Computed values

## tetragonal Sc3ZnAl2 in P4/mmm, Li-on-Zn substitution, substitution level 1/4
GGA-PBEsol results
energy of substitution: 0.8 eV

## tetragonal Ti4NiCu in P4/mmm, Mn-on-Ni substitution, substitution level 1/4
MACE-MPA-0 (machine-learned potential) results
energy of substitution: 0.5 eV

## hexagonal Mg3RhIn3 in P63/mmc, Zn-on-In substitution, substitution level 1/12
r²SCAN results
energy of substitution: 0.4 eV

## Y4C5 in Pbam, P substituting for C (site 1 of 3), 1 in 20
r²SCAN results
energy of substitution: -1.8 eV